Computed values

Mn2Cr3AlS8 (space group R-3m), neutral Al-on-Mn antisite, 28-atom cell
functional: DFT (PBEsol)
remark: doubtful: the moment doesn't fit the electron count, so bands are partly filled on this k-mesh
net spin moment of the cell: 3.778 μB
largest spin moment on one atom: 3.850 μB

AgInZrTe3 (space group P2_1/m)
functional: PET-OMat-S (machine-learned potential)
lowest optical phonon at the zone centre (negative if imaginary): 26.32 cm⁻¹

In2TeMoO8 (space group Cmmm)
functional: PBEsol+DMFT
largest lasting moment of a d shell in the paramagnet: 0.493 μB
largest instantaneous moment of a d shell: 1.607 μB
mass enhancement of the quasiparticles: 1.464

ScZn3AlO6 (space group R3m), neutral V_O (site 2 of 6), 33-atom cell, from the pure elements
functional: DFT (PBEsol)
formation energy: 3.8 eV